PBEsol gives rhombohedral KClF₆ [R3̄] (+0.75% strain applied along the [112̄0] axis) a static dielectric constant ε_0 of 13.7.